Q: What does HSE06 on r2SCAN geometries give for an O vacancy (charge +1; the missing O was bonded to 2 Ga and 1 Zn; nearest metals Ga at 1.5 Å, Ga at 2.0 Å, Zn at 2.1 Å, Ga at 3.3 Å and Ga at 3.4 Å) in amorphous Ga-Zn-O with Ga:Zn = 1:1 (remark: not checked against measurements; a learned potential made the glass; this form is never the stable one in HSE06)?
A: The standard deviation of the whole ESR pattern from In, Ga and H hyperfine splittings is 58.5 mT, the standard deviation of the whole ESR pattern from In, Ga and H hyperfine splittings (without the nucleus that adds most) is 2.1 mT and the participation ratio of the spin (as a share of a cell of about 160 atoms) is 0.040.

Q: What does RPBE//r2SCAN+rVV10 give for the reaction AlHMe2 → AlMe2* + H* (AlHMe2 = hydridodimethylaluminium) on bare TiN(100) (1.16 nm² cell) (remark: not checked against measurements; a structure isn't fully relaxed)?
A: The reaction energy (from the separated reactants to the adsorbed products) is 0.31 eV.

Task: estimate the RPBE//rev-vdW-DF2 result for AlF<sub>3</sub>* dissociation to AlF<sub>2</sub>* + F* at the (111) surface of rhodium (remark: this method puts whole depositions too far uphill).
Answer: reaction energy (each species adsorbed separately) 1.09 eV

Task: estimate the LAK on r2SCAN geometries result for an O atom (bonded to 1 In and 3 Zn at 2.00 to 2.16 Å) in amorphous In-Zn oxide (In:Zn = 1:5) (defect-free, quenched sample 1) (remark: such values missed their lab check; a learned potential made the glass).
Answer: quadrupole coupling C_Q of ¹⁷O 1.89 MHz

Q: What does r2SCAN+rVV10 give for the reaction HfCp2Me2 → Hf(C5H5)2Me* + Me* (HfCp2Me2 = bis(cyclopentadienyl)dimethylhafnium) at a full inhibitor layer of pyridine (bound by pyridine → C5H4N* + ½ H2; 4.7 per nm²), less one molecule per cell, on bare W(110) (1.48 nm² cell) (remark: an unconfirmed saddle)?
A: The Bader charge of the reacting W atom at the transition state is 0.55 e, the Bader charge of the reacting Hf atom at the transition state is 2.04 e and the Bader charge of the reacting C atom at the transition state is -0.36 e.

Task: estimate the vdW-DF2 result for Si(nPr)Cl3 adsorbed on Ru(0001), with a quarter layer of O in hcp hollows (2×2) (coverage 0.99 per nm², reacted: split into SiC3H7Cl (on O and Ru) and 2 × Cl (on Ru), 2 Si-Cl bonds opened) (remark: not checked against measurements; other products may be lower).
Answer: reactive adsorption energy from the gas (negative if exothermic) -1.47 eV

Task: estimate the rev-vdW-DF2//r2SCAN+rVV10 result for the reaction C2H5O* + H* → EtOH at a full inhibitor layer of ethanol (bound by EtOH + OH* → C2H5O* + H2O; 3.4 per nm²) on amorphous WO<sub>3</sub> with an OH density of 4.1 nm⁻², as a model of native W oxide (in-plane cell area 1.46 nm²) (remark: r2SCAN+rVV10 missed its lab check on layers' densities and losses; may be too low, as electrons probably enter the slab's coarsely sampled conduction band; one patch of a glass that a learned potential made).
Answer: activation barrier 0.23 eV, reaction energy (to the adsorbed products) 0.18 eV, reaction energy (to the separated products) 1.94 eV and desorption energy of the gaseous product 1.76 eV

Q: What does r2SCAN on r2SCAN+rVV10 geometries give for the reaction Si-N + HF → Si-F + H-N of one molecule with one Si-N bond in vitreous Si<sub>2</sub>N<sub>2</sub>O (one reaction site picked for a low-lying product, bond length 1.76 Å, first shell of the attacked Si: 2 O and 2 N, of the leaving N: 3 Si at 116° and 130° to the bond) (remark: the same calculation in r2SCAN+rVV10 missed its lab check on reaction energies; a learned potential made the glass; the molecule splits at another bond first; the attacked bond doesn't fully break)?
A: The reaction energy (from the free gas and the empty glass, negative if favourable) is -1.34 eV.

Task: estimate the DFT (r2SCAN) result for (N<sub>2</sub>)_i in a-InGaO (In:Ga = 1:2) (charge 0, as an N2 molecule, with N bonded to In at 2.56 Å, and N bonded to no metal) (remark: a learned potential made the glass).
Answer: N-N bond length 1.094 Å, highest harmonic wavenumber of the defect's atoms, with the host held 2390 cm-1 and mean Bader charge of that N -0.04 e

Task: estimate the rev-vdW-DF2//r2SCAN+rVV10 result for the reaction HfCl2* + F* + SiCl4(g) → HfCl3* + SiFCl3(g) at a top Hf atom (originally bonded to 6 F) on amorphous form of HfOF<sub>2</sub> (1.39 nm² slab cell) (remark: not checked against measurements; one site of one small amorphous model).
Answer: reaction energy of the ligand's uptake -0.16 eV

Q: What does PBE0-D3(BJ)/SMD//B3LYP-D4 give for the aqueous cleavage of the Ga-O bond of Ga(OH)2(H2O)-OSn(OH)3 (a cluster model of an oxide of In, Ga, Zn or Sn, such as IGZO or ITO) by acid hydrolysis with H3O⁺ (hydrolysis in 1 M etchant with 3 extra explicit solvent waters) (remark: this method missed its lab check; includes the metal's uptake of water; the metal may hold too few waters; forms with a further bridge, which can be much lower, were left out)?
A: The Gibbs energy of the reactant complex relative to the separated reactants (25 °C) is -50.4 kJ/mol, the Gibbs energy of the transition state relative to the separated reactants (Ga-O breaks, 25 °C) is -10.7 kJ/mol and the Gibbs energy of the product complex relative to the separated reactants (25 °C) is -41.6 kJ/mol.

Task: estimate the rev-vdW-DF2 result for Zn atom adsorbed on the Mo(110) surface (remark: this method missed its lab check).
Answer: adsorption energy (negative if bound) -1.49 eV and formation energy (against Zn(s)) -0.39 eV